Relaxed structures from a DFT study of the etch step (*N)SiF3 + HF(g) → *NH + SiF4(g) (HF breaking the last Si-N back bond; once the site has reacted with 2 HF) on amorphous Si3N4 with 4.3 NH2 and 4.3 NH per nm²

They can include metastable forms, forms that only their symmetry keeps from distorting, and reference structures, such as a clean host or a free molecule. Many lattices were held, and may come from another functional. Learned potentials proposed many of the starting structures, and made any amorphous part.

A slab (4 F, 29 H, 45 N and 31 Si atoms), relaxed in r2SCAN+rVV10 with the first 39 atoms held:
109
Lattice="10.7284 0 0 0.5929 10.8538 0 0 0 25" pbc="T T F"
H 2.188 4.547 6
H 5.754 2.33 6.18
H 10.494 4.261 6.169
H 3.997 7.335 6.398
H 6.981 8.052 6.418
H 3.483 2.948 6.589
H 6.258 10.457 6.727
H 5.228 4.859 6.786
Si 1.007 4.577 6.898
H 1.956 8.568 7.009
H 10.335 1.802 7.179
N 3.734 6.919 7.282
Si 5.192 1.868 7.478
N 3.711 2.662 7.536
N 8.811 6.255 7.483
H 2.967 10.382 7.474
N 5.474 0.144 7.553
H 8.732 0.884 7.606
H 11.187 8.916 7.608
N 0.959 6.191 7.706
Si 7.428 7.49 7.714
N 8.138 0.096 7.828
Si 4.791 5.75 7.882
Si 2.231 7.385 7.867
N 10.335 8.554 8.019
N 1.193 3.546 8.275
Si 10.277 6.88 8.401
N 3.258 10.443 8.433
Si 10.619 2.415 8.501
N 6.178 6.616 8.522
Si 6.697 0.455 8.707
N 6.376 2.136 8.839
Si 2.889 3.427 8.774
Si 9.291 9.658 8.783
Si 8.696 4.95 8.914
N 7.897 8.588 8.904
N 9.094 3.269 8.985
N 3.942 4.813 9.137
N 2.371 7.853 9.543
Si 2.26 0.788 9.634
N 0.54 1.146 9.586
Si 3.484 9.259 9.639
Si 7.468 3.047 9.829
N 9.795 5.98 9.781
N 7.269 4.746 9.86
N 3.1 2.237 9.977
N 4.987 8.64 9.994
Si 6.657 8.909 10.047
Si 6.446 6.201 10.208
N 9.662 10.434 10.316
N 7.109 10.534 10.344
Si 3.911 5.096 10.827
Si 10.494 0.285 10.896
N 3.399 10.557 10.876
Si 1.961 7.074 11.101
N 7.092 7.568 11.071
N 5.03 6.27 11.227
N 2.28 5.366 11.265
Si 10.023 5.796 11.436
N 7.688 2.564 11.473
Si 8.423 10.333 11.52
Si 3.63 2.439 11.615
N 4.589 3.795 11.632
Si 4.726 7.915 11.587
N 11.101 7.116 11.749
N 10.495 4.161 11.789
N 0.978 9.798 11.768
N 10.216 1.426 12.146
N 3.06 7.982 12.131
N 4.741 1.267 12.231
Si 4.497 10.647 12.235
Si 9.329 2.898 12.256
H 1.428 2.044 12.397
Si 1.416 4.273 12.377
N 8.948 8.887 12.44
N 2.184 2.731 12.508
H 5.07 4.008 12.503
N 8.701 6.016 12.489
Si 10.637 8.613 12.49
N 5.428 9.225 12.491
Si 6.435 1.815 12.555
Si 7.909 7.51 12.572
N 7.385 0.428 12.88
Si 2.194 9.308 12.892
H 10.182 0.958 13.047
H 8.72 5.429 13.316
H 5.631 9.039 13.466
N 3.297 10.472 13.589
H 7.917 10.748 13.736
N 6.171 2.887 13.861
N 9.066 3.253 13.932
N 0.908 8.771 13.932
N 1.356 4.883 13.992
H 1.213 5.877 14.119
N 7.103 7.463 14.072
H 6.94 3.426 14.236
H 9.914 3.641 14.347
H 6.588 6.647 14.368
H 8.735 2.497 14.52
H 5.445 2.679 14.531
H 2.086 4.555 14.61
H 0.987 8.097 14.682
H 6.957 8.23 14.706
F 0.887 1.364 14.775
H 4.205 9.358 14.806
Si 2.273 0.618 14.882
F 3.399 1.685 15.178
F 4.819 8.896 15.363
F 2.73 10.614 16.199

A slab (4 F, 29 H, 45 N and 31 Si atoms), relaxed in r2SCAN+rVV10 with the first 39 atoms held:
109
Lattice="10.7284 0 0 0.5929 10.8538 0 0 0 25" pbc="T T F"
H 2.188 4.547 6
H 5.754 2.33 6.18
H 10.494 4.261 6.169
H 3.997 7.335 6.398
H 6.981 8.052 6.418
H 3.483 2.948 6.589
H 6.258 10.457 6.727
H 5.228 4.859 6.786
Si 1.007 4.577 6.898
H 1.956 8.568 7.009
H 10.335 1.802 7.179
N 3.734 6.919 7.282
Si 5.192 1.868 7.478
N 3.711 2.662 7.536
N 8.811 6.255 7.483
H 2.967 10.382 7.474
N 5.474 0.144 7.553
H 8.732 0.884 7.606
H 11.187 8.916 7.608
N 0.959 6.191 7.706
Si 7.428 7.49 7.714
N 8.138 0.096 7.828
Si 4.791 5.75 7.882
Si 2.231 7.385 7.867
N 10.335 8.554 8.019
N 1.193 3.546 8.275
Si 10.277 6.88 8.401
N 3.258 10.443 8.433
Si 10.619 2.415 8.501
N 6.178 6.616 8.522
Si 6.697 0.455 8.707
N 6.376 2.136 8.839
Si 2.889 3.427 8.774
Si 9.291 9.658 8.783
Si 8.696 4.95 8.914
N 7.897 8.588 8.904
N 9.094 3.269 8.985
N 3.942 4.813 9.137
N 2.371 7.853 9.543
Si 2.258 0.79 9.631
N 0.54 1.137 9.574
Si 3.481 9.26 9.638
Si 7.467 3.048 9.828
N 9.794 5.976 9.783
N 7.268 4.748 9.859
N 3.086 2.244 9.98
N 4.985 8.638 9.983
Si 6.656 8.913 10.048
Si 6.443 6.199 10.205
N 9.674 10.412 10.316
N 7.12 10.533 10.342
Si 3.903 5.099 10.829
Si 10.492 0.287 10.893
N 3.396 10.561 10.879
Si 1.96 7.076 11.094
N 7.09 7.568 11.075
N 5.029 6.272 11.228
N 2.272 5.368 11.257
Si 10.043 5.797 11.44
N 7.684 2.577 11.47
Si 8.434 10.335 11.523
Si 3.622 2.434 11.616
Si 4.714 7.917 11.578
N 4.555 3.805 11.659
N 11.101 7.135 11.717
N 10.512 4.166 11.806
N 0.987 9.831 11.809
N 10.181 1.437 12.108
N 3.055 7.983 12.133
N 4.764 1.268 12.169
Si 9.326 2.908 12.248
Si 4.528 10.652 12.206
H 1.392 2.028 12.295
Si 1.442 4.269 12.393
N 8.964 8.889 12.446
Si 6.436 1.821 12.547
N 2.156 2.679 12.519
H 5.048 4.003 12.528
N 8.733 6.037 12.514
Si 10.652 8.613 12.492
N 5.421 9.221 12.476
Si 7.927 7.518 12.554
N 7.367 0.421 12.87
Si 2.189 9.306 12.922
H 10.285 1.018 13.026
H 8.703 5.407 13.309
H 5.858 9.025 13.379
N 3.347 10.471 13.626
H 7.968 10.783 13.752
N 6.168 2.888 13.85
N 9.064 3.255 13.927
N 0.918 8.705 13.934
N 1.51 4.93 13.97
N 7.035 7.615 14.045
H 1.707 5.908 14.111
H 6.934 3.43 14.225
H 6.493 6.799 14.307
H 3.906 9.923 14.289
F 0.737 0.884 14.445
H 9.907 3.628 14.36
H 8.72 2.497 14.506
H 5.449 2.657 14.523
H 0.998 7.981 14.634
H 1.859 4.345 14.718
H 7.599 7.896 14.839
F 3.821 1.432 14.874
Si 2.252 1.02 15.006
F 1.899 2.428 15.735
F 2.882 10.809 16.195

A slab (4 F, 29 H, 45 N and 31 Si atoms), relaxed in r2SCAN+rVV10 with the first 39 atoms held:
109
Lattice="10.7284 0 0 0.5929 10.8538 0 0 0 25" pbc="T T F"
H 2.188 4.547 6
H 5.754 2.33 6.18
H 10.494 4.261 6.169
H 3.997 7.335 6.398
H 6.981 8.052 6.418
H 3.483 2.948 6.589
H 6.258 10.457 6.727
H 5.228 4.859 6.786
Si 1.007 4.577 6.898
H 1.956 8.568 7.009
H 10.335 1.802 7.179
N 3.734 6.919 7.282
Si 5.192 1.868 7.478
N 3.711 2.662 7.536
N 8.811 6.255 7.483
H 2.967 10.382 7.474
N 5.474 0.144 7.553
H 8.732 0.884 7.606
H 11.187 8.916 7.608
N 0.959 6.191 7.706
Si 7.428 7.49 7.714
N 8.138 0.096 7.828
Si 4.791 5.75 7.882
Si 2.231 7.385 7.867
N 10.335 8.554 8.019
N 1.193 3.546 8.275
Si 10.277 6.88 8.401
N 3.258 10.443 8.433
Si 10.619 2.415 8.501
N 6.178 6.616 8.522
Si 6.697 0.455 8.707
N 6.376 2.136 8.839
Si 2.889 3.427 8.774
Si 9.291 9.658 8.783
Si 8.696 4.95 8.914
N 7.897 8.588 8.904
N 9.094 3.269 8.985
N 3.942 4.813 9.137
N 2.371 7.853 9.543
Si 2.26 0.791 9.635
N 0.541 1.142 9.583
Si 3.481 9.261 9.638
Si 7.468 3.046 9.828
N 9.79 5.981 9.781
N 7.272 4.747 9.865
N 3.093 2.242 9.981
N 4.985 8.635 9.976
Si 6.655 8.914 10.049
Si 6.445 6.198 10.203
N 9.678 10.415 10.319
N 7.122 10.534 10.342
Si 3.912 5.093 10.828
Si 10.5 0.288 10.903
N 3.397 10.56 10.881
Si 1.965 7.068 11.094
N 7.096 7.564 11.071
N 5.033 6.27 11.229
N 2.282 5.361 11.267
Si 10.034 5.798 11.434
N 7.685 2.567 11.47
Si 8.436 10.334 11.521
Si 3.634 2.44 11.617
N 4.595 3.795 11.63
Si 4.714 7.915 11.572
N 11.104 7.125 11.722
N 10.495 4.162 11.776
N 0.99 9.822 11.811
N 10.192 1.431 12.132
N 3.059 7.973 12.127
N 4.756 1.263 12.192
Si 9.326 2.902 12.247
Si 4.519 10.644 12.22
Si 1.413 4.269 12.379
N 8.964 8.886 12.446
Si 6.435 1.812 12.548
H 1.469 2.029 12.508
N 2.203 2.742 12.531
H 5.065 4.003 12.509
N 8.744 6.045 12.527
Si 10.652 8.608 12.493
N 5.436 9.219 12.459
Si 7.925 7.518 12.553
N 7.373 0.418 12.874
Si 2.196 9.289 12.921
H 10.24 0.99 13.044
H 8.663 5.375 13.284
H 5.863 9.018 13.365
N 3.366 10.408 13.643
H 7.945 10.762 13.745
N 6.168 2.875 13.858
N 9.068 3.278 13.921
N 0.914 8.71 13.937
N 1.32 4.882 13.987
N 7.02 7.608 14.04
H 1.135 5.867 14.126
H 6.935 3.414 14.237
H 3.931 9.802 14.246
H 9.921 3.663 14.329
H 6.47 6.789 14.278
F 0.862 1.007 14.499
H 8.737 2.529 14.519
H 5.45 2.644 14.53
H 2.004 4.546 14.651
H 1.003 8.015 14.665
H 7.587 7.855 14.843
F 3.717 1.428 14.982
Si 2.261 0.805 15.251
F 2.93 10.329 16.132
F 1.903 1.856 16.421

A slab (4 F, 29 H, 45 N and 31 Si atoms), relaxed in r2SCAN+rVV10 with the first 39 atoms held:
109
Lattice="10.7284 0 0 0.5929 10.8538 0 0 0 25" pbc="T T F"
H 2.188 4.547 6
H 5.754 2.33 6.18
H 10.494 4.261 6.169
H 3.997 7.335 6.398
H 6.981 8.052 6.418
H 3.483 2.948 6.589
H 6.258 10.457 6.727
H 5.228 4.859 6.786
Si 1.007 4.577 6.898
H 1.956 8.568 7.009
H 10.335 1.802 7.179
N 3.734 6.919 7.282
Si 5.192 1.868 7.478
N 3.711 2.662 7.536
N 8.811 6.255 7.483
H 2.967 10.382 7.474
N 5.474 0.144 7.553
H 8.732 0.884 7.606
H 11.187 8.916 7.608
N 0.959 6.191 7.706
Si 7.428 7.49 7.714
N 8.138 0.096 7.828
Si 4.791 5.75 7.882
Si 2.231 7.385 7.867
N 10.335 8.554 8.019
N 1.193 3.546 8.275
Si 10.277 6.88 8.401
N 3.258 10.443 8.433
Si 10.619 2.415 8.501
N 6.178 6.616 8.522
Si 6.697 0.455 8.707
N 6.376 2.136 8.839
Si 2.889 3.427 8.774
Si 9.291 9.658 8.783
Si 8.696 4.95 8.914
N 7.897 8.588 8.904
N 9.094 3.269 8.985
N 3.942 4.813 9.137
N 2.371 7.853 9.543
Si 2.262 0.789 9.641
N 0.541 1.152 9.59
Si 3.487 9.261 9.636
Si 7.469 3.045 9.828
N 9.796 5.975 9.78
N 7.275 4.747 9.87
N 3.095 2.244 9.986
N 4.988 8.628 9.982
Si 6.656 8.911 10.054
Si 6.444 6.2 10.205
N 9.671 10.442 10.315
N 7.118 10.533 10.342
Si 3.926 5.091 10.826
Si 10.504 0.293 10.906
N 3.406 10.552 10.869
Si 1.973 7.066 11.1
N 7.109 7.558 11.065
N 5.035 6.276 11.238
N 2.299 5.352 11.289
Si 10.035 5.795 11.433
N 7.696 2.554 11.468
Si 8.436 10.336 11.516
Si 3.663 2.441 11.614
N 4.65 3.784 11.583
Si 4.704 7.924 11.582
N 11.11 7.112 11.727
N 10.492 4.153 11.783
N 0.981 9.801 11.768
N 3.052 7.975 12.131
N 4.76 1.259 12.222
N 10.221 1.422 12.17
Si 9.331 2.885 12.249
Si 4.49 10.642 12.246
Si 1.408 4.261 12.374
N 8.967 8.884 12.436
Si 6.439 1.802 12.543
H 5.1 4.008 12.467
N 8.761 6.053 12.54
Si 10.659 8.607 12.476
N 5.445 9.223 12.465
N 2.272 2.791 12.562
Si 7.924 7.52 12.551
H 1.651 2.018 12.797
N 7.397 0.424 12.884
Si 2.202 9.335 12.898
H 10.178 0.937 13.06
H 8.617 5.347 13.254
H 5.777 9.025 13.409
N 3.269 10.536 13.505
H 7.878 10.717 13.717
N 6.174 2.862 13.862
N 9.036 3.284 13.917
N 0.918 8.74 13.928
N 1.249 4.863 14.003
N 7.018 7.588 14.042
H 0.77 5.754 14.089
H 6.907 3.445 14.238
H 6.433 6.781 14.234
H 9.893 3.637 14.34
H 8.672 2.536 14.498
H 5.377 2.736 14.467
H 2.126 4.922 14.51
H 3.596 10.375 14.453
H 1.044 7.985 14.59
H 7.604 7.751 14.853
F 0.716 1.693 15.069
F 3.148 2.56 15.492
Si 1.899 1.825 16.074
F 2.35 0.402 16.551
F 1.394 2.626 17.32
